Computed values

Crystal	Symmetry	Case	Functional	Remark	Result
C7H6ClN3O4S2	P1	+0.5% biaxial strain in the (001) plane	HSE06+D3	doubtful	direction-averaged hole mass m_h (harmonic mean) 5.542 mₑ
F6MgRh	#147	-	DFT-PBEsol	-	magnetic moment per atom 0.08 μ_B/atom
RhSb2 (rhodium diantimonide)	#14	-	DFT-r2SCAN	-	shortest Sb–neighbor distance in the first coordination shell 2.602 Å; d_max from Sb to its first coordination shell 2.871 Å
Ca4Pd3PtZn2	#5	-	DFT-HSE06	-	mean atomic volume 21.6 Å3/atom
GeHfNi	#189	-	DFT-PBEsol	-	mean atomic volume 14.9 Å3/atom
wurtzite magnesium selenide	#186	-1.5% uniaxial strain along [11-20]	TASK	-	direction-averaged hole mass m_h (harmonic mean) 0.768 mₑ
W	Im-3m	-1% uniaxial strain along [110]	DFT-r2SCAN	-	near-Fermi-level density of states (DOS, window half-width ≈ 0.2 eV) 0.391 states/eV per atom; average Fermi velocity 8.457 10⁵ m/s; E(ε) − E(0) 2.397 meV atom⁻¹; uniaxial stress (tension positive) -4.636 GPa
S2Se4W3	#156	-	HSE06+D3(BJ)	doubtful: it includes the strain energy of another functional's geometry	enthalpy of formation -0.71 eV/atom
HfTiSi2O8	I-4m2	-	SevenNet-l3i5+D3(BJ) (machine-learned potential)	-	mean atomic volume 10.3 Å3/atom
Lu2Mo2C3	C2/m	+0.75% biaxial strain in the (001) plane	DFT-r2SCAN	-	mean atomic volume 14.2 Å3/atom
C8H10FNO	#2	-	HSE06+D3	-	computed VBM–CBM gap 4.13 eV
BF15O3Te3	#176	+1.5% biaxial strain in the (0001) plane	rVV10	-	E(ε) − E(0) 0.903 meV atom⁻¹; mean biaxial stress (tension positive) 0.619 GPa
Co5Pd4	#139	no spin	DFT (LDA)	doubtful: it includes the strain energy of another functional's geometry	total energy with respect to the ferromagnetically initialised solution 265.3 meV per Co atom
ordered Sn0.4Ge0.3Si0.3	#44	-	PET-OMat-S (machine-learned potential)	-	mean atomic volume 27.4 Å3/atom
Mo3SSe7Ti	#6	-	r²SCAN+D3(BJ)	-	enthalpy of formation -0.85 eV/atom
AlBaCuS3	#63	-	WC	-	median energy of optical transitions 5.237 eV